* Te4O4SeS3 [#8]: rev-vdW-DF2 (remark: doubtful: it relaxed to a cell whose proportions differ from the given one's by over 8%) energy of mixing from TeOSe and TeOS in the P21/m structure 1.455 meV/atom